Compound; System; Theory; Remark; Result
polar Pca2_1 Hf0.5Zr0.5O2(001) slab between the (110) faces of two tungsten electrodes shorted together; 8 cation planes thick, ordered alloy, bcc W strained to fit the film, abrupt single-domain model, polarization counted from cubic fluorite, with 1/2 O added for each outermost cation at its top interface, at the bottom electrode; PBEsol with a finer k-mesh on r2SCAN+rVV10 geometries; "the same calculation in r2SCAN+rVV10 missed its lab check; includes any change in the interface's bonding"; change in the interfacial barrier EC − EF on ferroelectric switching (P away from minus toward the electrode) -0.30 eV
a shorted capacitor of tetragonal (P4mm) PbTiO3 (001) between Pt(001) electrodes; 17 cation planes thick, ending in PbO, fcc Pt strained to fit the film, abrupt single-domain model, with Ca in place of all the outermost cations at its top interface, at the bottom electrode; TASK on r2SCAN+rVV10 geometries; "the same calculation in r2SCAN+rVV10 missed its lab check; carriers spilled into the film in r2SCAN+rVV10, so barriers and fields reflect a pinned band edge, not the interface; includes any change in the interface's bonding"; change in the interfacial barrier EC − EF on ferroelectric switching (P away from minus toward the electrode) 0.05 eV
shorted SrRuO3(001)/BaTiO3(001)/SrRuO3(001) MFM stack (tetragonal P4mm ferroelectric, RuO2 electrode termination); 25 cation planes with BaO outermost, SrRuO3 (Pm-3m perovskite) strained to the film's in-plane cell, sharp-interface monodomain model; r2SCAN+rVV10; "this method missed its lab check; sensitive to spin; a band edge is near the Fermi level in r2SCAN+rVV10, so carriers may spill into the film; includes any change in the interface's bonding"; "change in the interfacial barrier EC − EF on ferroelectric switching (P away from minus toward the electrode) 0.91 eV; n-type SBH difference between polarization states (away from minus toward the electrode, scaled to large film thickness) 1.22 eV; screening length λ_eff 0.157 Å"
(111)-oriented polar orthorhombic HfO2 (space group Pca2_1) between short-circuited molybdenum-terminated MoN(0001) electrodes; 6-cation-layer monodomain film, abrupt interfaces, NiAs-type MoN electrodes strained to match, cubic fluorite as the polarization reference; TASK on r2SCAN+rVV10 geometries; "the same calculation in r2SCAN+rVV10 missed its lab check; the electrode is strained by up to 5.9%; includes any change in the interface's bonding"; change in the interfacial barrier EC − EF on ferroelectric switching (P away from minus toward the electrode) 0.12 eV
(001)-oriented polar orthorhombic Hf0.5Zr0.5O2 (space group Pca2_1) between short-circuited titanium-terminated TiN(111) electrodes; 8 cation planes thick, ordered alloy, rock-salt TiN strained to fit the film, abrupt single-domain model, polarization counted from cubic fluorite, with 1/6 O added for each outermost cation at its top interface, at the bottom electrode; PBEsol on r2SCAN+rVV10 geometries; "the same calculation in r2SCAN+rVV10 missed its lab check; sensitive to spin; includes any change in the interface's bonding"; change in the interfacial barrier EC − EF on ferroelectric switching (P away from minus toward the electrode) 0.26 eV
(001)-oriented polar orthorhombic HfO2 (space group Pca2_1) between short-circuited boron-terminated TiB2(0001) electrodes; 8-cation-layer monodomain film, abrupt interfaces, AlB2-type TiB2 electrodes strained to match, cubic fluorite as the polarization reference; RPBE on r2SCAN+rVV10 geometries; "the same calculation in r2SCAN+rVV10 missed its lab check; includes any change in the interface's bonding"; change in the interfacial barrier EC − EF on ferroelectric switching (P away from minus toward the electrode) -0.49 eV
a shorted capacitor of polar (Pca21) Hf0.5Zr0.5O2 (001) between Mo(110) electrodes; 8 cation planes thick, ordered alloy, bcc Mo strained to fit the film, abrupt single-domain model, polarization counted from cubic fluorite, with 1/2 F added for each outermost cation at its top interface, at the bottom electrode; RPBE on r2SCAN+rVV10 geometries; "the same calculation in r2SCAN+rVV10 missed its lab check; includes any change in the interface's bonding"; change in the interfacial barrier EC − EF on ferroelectric switching (P away from minus toward the electrode) 0.14 eV
Al(111)/wz-Al0.67Sc0.33N(0001)/Al(111) heterostructure under short-circuit conditions; MFM stack with abrupt interfaces, single-domain FE of 10 cation layers, lower-fraction cation in ordered zigzag chains, FCC aluminum strained to the FE lattice; r2SCAN+rVV10; "this method missed its lab check; an electrode reconstructed; includes any change in the interface's bonding"; "change in the interfacial barrier EC − EF on ferroelectric switching (P away from minus toward the electrode) -0.17 eV; n-type SBH difference between polarization states (away from minus toward the electrode, scaled to large film thickness) -0.16 eV; screening length λ_eff -0.007 Å"
wurtzite-type Al0.75Y0.25N(0001) capacitor with N-terminated NbN(111) electrodes at zero bias; 8 cation layers, ordered alloy whose minority cations form zigzag chains, rocksalt NbN pseudomorphic to the film, single ferroelectric domain, abrupt junctions; PBEsol on r2SCAN+rVV10 geometries; "the same calculation in r2SCAN+rVV10 missed its lab check; the electrode is strained by up to 7.4%; an electrode reconstructed; includes any change in the interface's bonding"; change in the interfacial barrier EC − EF on ferroelectric switching (P away from minus toward the electrode) 0.29 eV
a shorted capacitor of tetragonal (P4mm) PbTiO3 (001) between Cr(001) electrodes; 17 cation planes thick, ending in PbO, bcc Cr strained to fit the film, abrupt single-domain model; r2SCAN+rVV10; "this method missed its lab check; carriers spilled into the film in r2SCAN+rVV10, so barriers and fields reflect a pinned band edge, not the interface; includes any change in the interface's bonding"; "change in the interfacial barrier EC − EF on ferroelectric switching (P away from minus toward the electrode) -0.17 eV; n-type SBH difference between polarization states (away from minus toward the electrode, scaled to large film thickness) -0.16 eV; screening length λ_eff -0.008 Å"
polar Pca2_1 Hf0.5Zr0.5O2(001) slab between the (110) faces of two rhodium electrodes shorted together; tFE = 8 cation layers, ordered alloy, Rh (FCC) strained to match the FE, single domain, abrupt metal/FE interfaces, P = 0 for cubic fluorite; RPBE on r2SCAN+rVV10 geometries; "the same calculation in r2SCAN+rVV10 missed its lab check; includes any change in the interface's bonding"; change in the interfacial barrier EC − EF on ferroelectric switching (P away from minus toward the electrode) -0.11 eV
shorted SrRuO3(001)/PbTiO3(001)/SrRuO3(001) MFM stack (tetragonal P4mm ferroelectric, RuO2 electrode termination); 17 cation planes thick, ending in PbO, cubic perovskite SrRuO3 strained to fit the film, abrupt single-domain model, with Ba in place of all the outermost cations at its top interface, at the top electrode; RPBE on r2SCAN+rVV10 geometries; "the same calculation in r2SCAN+rVV10 missed its lab check; carriers spilled into the film in r2SCAN+rVV10, so barriers and fields reflect a pinned band edge, not the interface; sensitive to spin; a band edge is near the Fermi level in r2SCAN+rVV10, so carriers may spill into the film; includes any change in the interface's bonding"; change in the interfacial barrier EC − EF on ferroelectric switching (P away from minus toward the electrode) 1.61 eV
polar Pca2_1 Hf0.5Zr0.5O2(111) slab between the (0001) faces of two ruthenium electrodes shorted together; 6 cation planes thick, ordered alloy, hcp Ru strained to fit the film, abrupt single-domain model, polarization counted from cubic fluorite, with 1/4 O removed for each outermost cation at its top interface, at the bottom electrode; TASK on r2SCAN+rVV10 geometries; "the same calculation in r2SCAN+rVV10 missed its lab check; includes any change in the interface's bonding"; change in the interfacial barrier EC − EF on ferroelectric switching (P away from minus toward the electrode) -0.25 eV
Pt(111)/wz-Al0.67Sc0.33N(0001)/Pt(111) heterostructure under short-circuit conditions; 8 cation planes thick, ordered alloy with zigzag chains of the rarer cation, fcc Pt strained to fit the film, single domain, with 1 N added for each outermost cation at its top interface, at the bottom electrode; PBEsol with a finer k-mesh on r2SCAN+rVV10 geometries; "the same calculation in r2SCAN+rVV10 missed its lab check; an interface reacted; includes any change in the interface's bonding"; change in the interfacial barrier EC − EF on ferroelectric switching (P away from minus toward the electrode) -0.34 eV
tetragonal P4mm KNbO3(001) ferroelectric capacitor with Pd(001) electrodes under short-circuit boundary conditions; 17 cation planes thick, ending in NbO2, fcc Pd strained to fit the film, abrupt single-domain model; TASK on r2SCAN+rVV10 geometries; "the same calculation in r2SCAN+rVV10 missed its lab check; sensitive to the k-mesh; carriers spilled into the film in r2SCAN+rVV10, so barriers and fields reflect a pinned band edge, not the interface; includes any change in the interface's bonding"; change in the interfacial barrier EC − EF on ferroelectric switching (P away from minus toward the electrode) 0.46 eV
(001)-oriented ferroelectric BaTiO3 film (P4mm) sandwiched between short-circuited rhodium-terminated RhAl(001) electrodes; 17-cation-layer film, BaO termination, CsCl-structured RhAl strained to the film lattice, abrupt monodomain model; LDA on r2SCAN+rVV10 geometries; "the same calculation in r2SCAN+rVV10 missed its lab check; the electrode is strained by up to 5.7%; a band edge may be pinned at the Fermi level; includes any change in the interface's bonding"; change in the interfacial barrier EC − EF on ferroelectric switching (P away from minus toward the electrode) -0.05 eV
wurtzite-type GaN(0001) capacitor with C-terminated TiC(111) electrodes at zero bias; film: 8 cation layers, single domain, electrodes: rock-salt TiC strained to film; r2SCAN+rVV10; "this method missed its lab check; an interface reacted; a band edge is near the Fermi level in r2SCAN+rVV10, so carriers may spill into the film; includes any change in the interface's bonding"; "change in the interfacial barrier EC − EF on ferroelectric switching (P away from minus toward the electrode) -1.66 eV; n-type SBH difference between polarization states (away from minus toward the electrode, scaled to large film thickness) -1.56 eV; screening length λ_eff -0.051 Å"
Cu(110)/wz-AlN(0001)/Cu(110) heterostructure under short-circuit conditions; 8-cation-plane slab, fcc Cu epitaxially strained to the slab, atomically abrupt contacts, no domain walls; PBEsol on r2SCAN+rVV10 geometries; "the same calculation in r2SCAN+rVV10 missed its lab check; includes any change in the interface's bonding"; change in the interfacial barrier EC − EF on ferroelectric switching (P away from minus toward the electrode) 1.10 eV
shorted capacitor of polar (Pca21) Hf0.5Zr0.5O2 (001) on W(110) and under Mo(110); 8 cation planes thick, ordered alloy, bcc W and bcc Mo strained to fit the film, abrupt single-domain model, polarization counted from cubic fluorite, at the top electrode; r2SCAN+rVV10; "this method missed its lab check; sensitive to the k-mesh; includes any change in the interface's bonding"; "change in the interfacial barrier EC − EF on ferroelectric switching (P away from minus toward the electrode) 0.25 eV; n-type SBH difference between polarization states (away from minus toward the electrode, scaled to large film thickness) 0.25 eV; screening length λ_eff 0.020 Å"
tetragonal P4mm PbTiO3(001) ferroelectric capacitor with Rh(001) electrodes under short-circuit boundary conditions; 17 cation planes thick, ending in TiO2, fcc Rh strained to fit the film, abrupt single-domain model; LDA on r2SCAN+rVV10 geometries; "the same calculation in r2SCAN+rVV10 missed its lab check; carriers spilled into the film in r2SCAN+rVV10, so barriers and fields reflect a pinned band edge, not the interface; includes any change in the interface's bonding"; change in the interfacial barrier EC − EF on ferroelectric switching (P away from minus toward the electrode) 0.79 eV
wurtzite GaN(0001) sandwiched between short-circuited N-terminated MoN(0001) electrodes; 8 cation layers, NiAs-type MoN pseudomorphic to the film, single ferroelectric domain, abrupt junctions; LDA on r2SCAN+rVV10 geometries; "the same calculation in r2SCAN+rVV10 missed its lab check; an electrode reconstructed; carriers spilled into the film in r2SCAN+rVV10, so barriers and fields reflect a pinned band edge, not the interface; includes any change in the interface's bonding"; change in the interfacial barrier EC − EF on ferroelectric switching (P away from minus toward the electrode) -2.17 eV
polar Pca2_1 ZrO2(111) slab between the (0001) faces of two titanium electrodes shorted together; 6 cation planes thick, hcp Ti strained to fit the film, single domain, polarization counted from cubic fluorite; TASK on r2SCAN+rVV10 geometries; "the same calculation in r2SCAN+rVV10 missed its lab check; the electrode is strained by up to 7.4%; an electrode reconstructed; an interface reacted; includes any change in the interface's bonding"; change in the interfacial barrier EC − EF on ferroelectric switching (P away from minus toward the electrode) -0.10 eV
a shorted capacitor of polar (Pca21) ZrO2 (111) between Mo-ended MoN(0001) electrodes; 6 cation planes thick, NiAs-type MoN strained to fit the film, abrupt single-domain model, polarization counted from cubic fluorite; PBEsol on r2SCAN+rVV10 geometries; "the same calculation in r2SCAN+rVV10 missed its lab check; includes any change in the interface's bonding"; change in the interfacial barrier EC − EF on ferroelectric switching (P away from minus toward the electrode) 0.19 eV
a shorted capacitor of wurtzite Al0.67Sc0.33N (0001) between N-ended ZrN(111) electrodes; 8 cation planes thick, ordered alloy with zigzag chains of the rarer cation, rock-salt ZrN strained to fit the film, abrupt single-domain model; RPBE on r2SCAN+rVV10 geometries; "the same calculation in r2SCAN+rVV10 missed its lab check; an electrode reconstructed; includes any change in the interface's bonding"; change in the interfacial barrier EC − EF on ferroelectric switching (P away from minus toward the electrode) 0.72 eV